Calculated properties

| Compound | Space group | Case | Theory | Net spin moment of the cell [μB] | Largest spin moment on one atom [μB] |
|---|---|---|---|---|---|
| ScIn6GaN8 | Pm | neutral In vacancy (site 5 of 6), 32-atom cell | DFT (PBEsol) | 3 | 0.574 |